Simulation summary

reaction Rh(acac)(cod)* → Rh(cyclo[CH2CH2CHCHCH2CHCHCH])(acac)* + H* on Rh(211) precovered with 7.9 NH per nm², 1.78 nm² cell, acac: acetylacetonate, cod: 1,5-cyclooctadiene; harmonic transition-state theory on rev-vdW-DF2 (remark: this method missed its lab check on clean surfaces' barriers; the surface itself rearranges; may be too fast, as any rise to the separated fragments isn't counted); log10(k1/s⁻¹), forward step, T = 200 °C -0.9; log10(k1/s⁻¹), forward step, T = 300 °C 1.4; log10(k1/s⁻¹), forward step, T = 400 °C 3.1
HI* → H* + I* on CO-precovered Mo(110) (12.5 CO/nm²), surface cell area 1.12 nm²; harmonic transition-state theory on rev-vdW-DF2 (remark: this method missed its lab check on clean surfaces' barriers; the saddle is mainly another motion than the bond's breaking); log10(k1/s⁻¹), forward step, T = 200 °C 4.1; log10(k1/s⁻¹), forward step, T = 300 °C 5.4; log10(k1/s⁻¹), forward step, T = 400 °C 6.2; 300 °C reverse rate constant per site at unit coverages, log10(k/s⁻¹) -3.1; log10 of the probability of reaction per impinging gas molecule at 300 °C, provided the layer does not block it -7.3
the reaction N2H4* → NH2NH* + H* on Ir(111) precovered with 3.1 acac per nm², 1.61 nm² cell, acac: acetylacetonate; harmonic transition-state theory on optB88-vdW//rev-vdW-DF2 (remark: the same calculation in rev-vdW-DF2 missed its lab check on clean surfaces' barriers; the layer rearranges into a higher form than its reference, and a lower one may exist; the layer has a lower arrangement that the search missed; the barrier may be too high, as the path starts above the reactants' lowest state; the search may have missed a lower arrangement of the layer); log10(k1/s⁻¹), forward step, T = 200 °C 4.6; log10(k1/s⁻¹), forward step, T = 300 °C 6.1; log10(k1/s⁻¹), forward step, T = 400 °C 7.2